Calculated properties

rev-vdW-DF2//r2SCAN+rVV10 run on bare Ru(0001) slab, reaction OctPO3H2 → C8H18O3P* + H* (by O-H scission; OctPO3H2 = octylphosphonic acid), A = 1.57 nm² per cell (remark: not checked against measurements) finished: reaction energy with the products still adsorbed, referenced to the separated reactants = -2.70 eV
rev-vdW-DF2//r2SCAN+rVV10 run on dimer-reconstructed Si(100)-(2×1) surface with each dimer atom capped by one F, etch step (*Si)2(*SiF)Si• + HF(g) → (*Si)2(*SiF)SiF + H(g) (the dangling bond taking F from HF), surface area of 1.18 nm² per cell (remark: not checked against measurements) finished: ΔEr from isolated reactants to desorbed products = 0.40 eV
r2SCAN+rVV10//rev-vdW-DF2 run on the reaction HBr* → Br* + H* on Si-terminated TiSi(210) (axes b < c < a) (remark: not checked against measurements) finished: energy of reaction with all species adsorbed separately = -1.31 eV
optB88-vdW//rev-vdW-DF2 run on surface step MoBr2* + H* → MoBr* + HBr* on the (111) face of molybdenum (remark: this method puts whole depositions too far uphill) finished: energy of reaction with all species adsorbed separately = 2.36 eV